{"formula": "intermetallic CaHfPd₆", "sg": "P4/mmm", "xc": "PBEsol", "DOS near EF (about ±0.4 eV) [states/eV per atom]": 0.620}
{"formula": "Ge₅Si₄C", "sg": "Imm2", "case": "neutral V_Si (site 2 of 4), 50-atom cell", "xc": "GFN1-xTB (tight binding)", "DOS near EF (about ±0.4 eV) [states/eV per atom]": 0.146}
{"formula": "intermetallic AuCu₅Sn₆", "sg": "R-3", "case": "In_Sn, 1 in 12", "xc": "r²SCAN+SOC", "DOS near EF (about ±0.4 eV) [states/eV per atom]": 0.310}
{"formula": "Y₃GeTe₂", "sg": "P-3m1", "case": "neutral Te_Ge, 24-atom cell", "xc": "vdW-DF3-opt2", "DOS near EF (about ±0.4 eV) [states/eV per atom]": 0.420}
{"formula": "intermetallic W₅Ta₂Mo₂", "sg": "Immm", "xc": "WC", "DOS near EF (about ±0.4 eV) [states/eV per atom]": 0.406}
{"formula": "bismuth arsenide Bi₄As₃", "sg": "R-3m", "case": "Pb_Bi (3-fold site), 1 in 16", "xc": "PBEsol", "DOS near EF (about ±0.4 eV) [states/eV per atom]": 0.488}
{"formula": "ZrTi3C2S2", "sg": "P3m1", "case": "neutral Zr vacancy, 32-atom cell", "xc": "HSE06", "DOS near EF (about ±0.4 eV) [states/eV per atom]": 0.252}
{"formula": "intermetallic ScV₄Al₈", "sg": "I4/mmm", "case": "Ga_Al (10-fold site), 1 in 16", "xc": "LDA", "DOS near EF (about ±0.4 eV) [states/eV per atom]": 0.710}
{"formula": "intermetallic Ti₄RhCo", "sg": "P4/mmm", "case": "neutral V_Rh, 24-atom cell", "xc": "r2SCAN", "DOS near EF (about ±0.4 eV) [states/eV per atom]": 0.802, "degree of spin polarisation around EF [%]": 6.86, "maximum site-projected spin moment [μ_B]": 1.245}
{"formula": "tantalum titanium vanadium carbide Ta₃Ti₂V₂C₇", "sg": "R-3m", "xc": "r²SCAN+SOC", "DOS near EF (about ±0.4 eV) [states/eV per atom]": 0.342}
{"formula": "strontium magnesium palladium germanide SrMgPdGe₂", "sg": "I-4m2", "case": "Cd_Pd, 1 in 5", "xc": "r2SCAN", "DOS near EF (about ±0.4 eV) [states/eV per atom]": 0.270}
{"formula": "intermetallic TaSn₂", "sg": "I4/mcm", "xc": "HSE06", "DOS near EF (about ±0.4 eV) [states/eV per atom]": 0.462}
{"formula": "palladium silver selenide Pd₃AgSe₆", "sg": "R3", "case": "Te_Se (site 1 of 2), 1 in 24", "xc": "r2SCAN", "remark": "doubtful", "DOS near EF (about ±0.4 eV) [states/eV per atom]": 0.441}
{"formula": "D022 NbAl₃", "case": "Na_Al (site 2 of 2), 6.67% Na", "xc": "PBEsol", "DOS near EF (about ±0.4 eV) [states/eV per atom]": 0.369}
{"formula": "Cr2Ir", "sg": "Fd-3m", "case": "Cu substituting for Cr, 1 in 16", "xc": "MS-B86bl", "DOS near EF (about ±0.4 eV) [states/eV per atom]": 0.762}
{"formula": "AlB2-type TiB₂", "sg": "P6/mmm", "xc": "r²SCAN+SOC", "DOS near EF (about ±0.4 eV) [states/eV per atom]": 0.134}
{"formula": "tungsten vanadium tin sulfide W₂VSnS₈", "sg": "Imm2", "xc": "vdW-DF-cx", "DOS near EF (about ±0.4 eV) [states/eV per atom]": 0.260, "degree of spin polarisation around EF [%]": 23.27, "maximum site-projected spin moment [μ_B]": 1.125}
{"formula": "La₂Cu₂GeSn", "sg": "P-6m2", "case": "neutral Ge_Sn, 24-atom cell", "xc": "PBEsol", "DOS near EF (about ±0.4 eV) [states/eV per atom]": 0.492}
{"formula": "Ba3LaRu2O9", "sg": "P63/mmc", "case": "Re substituting for Ru, 1 in 4", "xc": "PBEsol", "DOS near EF (about ±0.4 eV) [states/eV per atom]": 0.401, "degree of spin polarisation around EF [%]": -45.30, "cell spin magnetic moment [μ_B]": 3, "maximum site-projected spin moment [μ_B]": 0.749}
{"formula": "intermetallic ScPt₇", "sg": "Fm-3m", "case": "neutral V_Pt (next to 10 Pt and 2 Sc), 32-atom cell", "xc": "r²SCAN+D3(BJ)", "DOS near EF (about ±0.4 eV) [states/eV per atom]": 0.868}
{"formula": "Pt2Si", "sg": "I4/mmm", "case": "Sb substituting for Pt, 6.25% Sb", "xc": "r2SCAN", "DOS near EF (about ±0.4 eV) [states/eV per atom]": 0.355}
{"formula": "intermetallic Nb₁₄ZnSn", "sg": "P4/mmm", "case": "neutral V_Nb (site 1 of 5), 32-atom cell", "xc": "HSE12s", "DOS near EF (about ±0.4 eV) [states/eV per atom]": 0.863}
{"formula": "intermetallic Ta₄W₃Ir", "sg": "Pmmm", "xc": "r2SCAN", "DOS near EF (about ±0.4 eV) [states/eV per atom]": 0.488}
{"formula": "InGaAlSb3", "sg": "Amm2", "case": "Si substituting for Al, 1 in 4", "xc": "HSE06", "DOS near EF (about ±0.4 eV) [states/eV per atom]": 0.279}
{"formula": "intermetallic Mg₂RhAl₃", "sg": "P6₃/mmc", "case": "neutral Mg_Rh, 36-atom cell", "xc": "LDA", "DOS near EF (about ±0.4 eV) [states/eV per atom]": 0.358}
{"formula": "MgPt5P", "sg": "P4/mmm", "case": "S substituting for P, 1 in 4", "xc": "LDA", "DOS near EF (about ±0.4 eV) [states/eV per atom]": 0.387}
{"formula": "Sc₆SbAs₃S₂", "sg": "P-1", "xc": "r²SCAN+SOC", "DOS near EF (about ±0.4 eV) [states/eV per atom]": 0.326}
{"formula": "titanium cobalt silicide TiCoSi", "sg": "P-62m", "xc": "r2SCAN", "DOS near EF (about ±0.4 eV) [states/eV per atom]": 0.626}
{"formula": "hafnium niobium aluminum carbide HfNb₆AlC₄", "sg": "P-6m2", "case": "neutral Hf_Nb (site 2 of 3), 48-atom cell", "xc": "r²SCAN+rVV10", "DOS near EF (about ±0.4 eV) [states/eV per atom]": 0.420}
{"formula": "L21 NbRu₂Al", "case": "Pb_Ru, 1 in 16", "xc": "LDA", "DOS near EF (about ±0.4 eV) [states/eV per atom]": 0.393}
{"formula": "calcium titanium palladium antimonide Ca₂TiPd₃Sb₄", "sg": "C222", "case": "Sn_Sb (site 1 of 3), 1 in 12", "xc": "PBEsol", "DOS near EF (about ±0.4 eV) [states/eV per atom]": 0.478, "degree of spin polarisation around EF [%]": 4.81, "maximum site-projected spin moment [μ_B]": 0.158}
{"formula": "iridium rhodium sulfide IrRh₂S₈", "sg": "P-1", "xc": "PBEsol", "DOS near EF (about ±0.4 eV) [states/eV per atom]": 0.393, "E_mix (ref. Ir₃S₈ and Rh₃S₈, both R-3) [meV atom⁻¹]": 1.790}